Calculated properties

Task: estimate the r2SCAN result for a Zn atom (bonded to 4 O; 3.07 Å from the defect) at interstitial H (charge -1; as H on metal; nearest metals Ga at 1.5 Å, In at 2.3 Å, Zn at 2.5 Å, Zn at 2.5 Å and Zn at 3.1 Å) in amorphous phase of In-Ga-Zn-O with 1:1:4 cation stoichiometry (remark: such values missed their lab check; a learned potential made the glass; usually not the lowest form at this charge; includes a lasting rearrangement of the glass).
Answer: ⁶⁷Zn C_Q -24.0 MHz and EFG asymmetry parameter η 0.74

Task: estimate the LAK on r2SCAN geometries result for a Zn atom (bonded to 4 O; 2.27 Å from the defect) at an O vacancy (charge +2; the missing O was bonded to 2 In and 1 Zn; nearest metals In at 2.2 Å, Zn at 2.3 Å, In at 2.4 Å, Ga at 3.2 Å and In at 3.5 Å) in low-density a-InGaZnO4 (ρ = 4.75 g/cm³) (remark: such values missed their lab check; a learned potential made the glass; includes a lasting rearrangement of the glass).
Answer: ⁶⁷Zn C_Q 42.7 MHz

Q: What does LAK on r2SCAN geometries give for a Zn atom (bonded to 4 O; 3.95 Å from the defect) at an O vacancy (charge 0; the missing O was bonded to 2 Ga and 1 Zn; nearest metals Ga at 1.5 Å, Ga at 1.8 Å, Ga at 3.2 Å, Zn at 3.3 Å and Zn at 3.4 Å) in amorphous phase of In-Ga-Zn-O with 1:1:2 cation stoichiometry (remark: such values missed their lab check; a learned potential made the glass; includes a lasting rearrangement of the glass)?
A: The ⁶⁷Zn C_Q is -17.0 MHz.

Q: What does LAK on r2SCAN geometries give for a Zn atom (bonded to 4 O and 1 H; to 5 O without the defect; 1.82 Å from the defect) at an O vacancy holding one H (charge +1; as H on metal; the missing O was bonded to 1 In and 3 Zn; nearest metals Zn at 1.9 Å, Zn at 2.0 Å, Zn at 2.2 Å, In at 2.4 Å and Zn at 3.0 Å) in a-In-Zn-O (cation ratio In:Zn = 1:1) (remark: such values missed their lab check; a learned potential made the glass)?
A: The ⁶⁷Zn C_Q is 12.3 MHz.

Task: estimate the r2SCAN result for a Zn atom (bonded to 3 O; 2.91 Å from the defect) at interstitial H (charge -1; as a hydroxyl; nearest metals Zn at 2.4 Å, Zn at 2.5 Å, Ga at 2.8 Å, Ga at 2.9 Å and Zn at 2.9 Å) in amorphous In-Ga-Zn oxide (In:Ga:Zn = 1:3:6) (remark: such values missed their lab check; a learned potential made the glass; it may ionize in a larger cell; metals trap two of the electrons, and in HSE06 such forms are almost never as stable as charge +1).
Answer: ⁶⁷Zn C_Q 49.7 MHz and EFG asymmetry parameter η 0.21

Task: estimate the r2SCAN with semicore states result for a Zn atom (bonded to 4 O at 1.94 to 2.04 Å) in a-In-Zn-O (cation ratio In:Zn = 1:2) (defect-free, quenched sample 1) (remark: such values missed their lab check; a learned potential made the glass).
Answer: ⁶⁷Zn C_Q 30.6 MHz

Q: What does LAK on r2SCAN geometries give for a Zn atom (bonded to 4 O; 3.19 Å from the defect) at an O vacancy (charge +2; the missing O was bonded to 1 In and 2 Ga; nearest metals In at 2.1 Å, Ga at 2.6 Å, Ga at 2.7 Å, Zn at 3.2 Å and In at 3.3 Å) in amorphous In-Ga-Zn oxide (In:Ga:Zn = 2:1:1) (remark: such values missed their lab check; a learned potential made the glass)?
A: The ⁶⁷Zn C_Q is 29.1 MHz.

Task: estimate the LAK on r2SCAN geometries result for a Zn atom (neighbours O at 1.95, 1.98, 1.99 and 2.48 Å; H at 1.77 Å; nearest metal Zn at 2.89 Å; 1.77 Å from the defect) at interstitial H (charge -1; as H on metal; nearest metals Zn at 1.8 Å, In at 1.9 Å, Zn at 2.5 Å, In at 2.7 Å and Ga at 3.3 Å) in amorphous In-Ga-Zn oxide (In:Ga:Zn = 3:1:2) (remark: such values missed their lab check; a learned potential made the glass; usually not the lowest form at this charge; includes a lasting rearrangement of the glass).
Answer: ⁶⁷Zn C_Q 17.1 MHz and EFG asymmetry parameter η 0.77